DFT results

Q: What does r2SCAN with spin-orbit coupling give for CuNbBr3Cl3 in R3?
A: The r2SCAN overall share of conduction-band-edge spins along a single axis is 63 % and the valley splitting at the valence band maximum (r2SCAN) is 0.000 meV.

Q: What does r2SCAN with spin-orbit coupling give for In2TeSe2 in I41md, no. 109?
A: The r2SCAN overall share of conduction-band-edge spins along a single axis is 50 % and the valley splitting at the valence band maximum (r2SCAN) is 0.000 meV.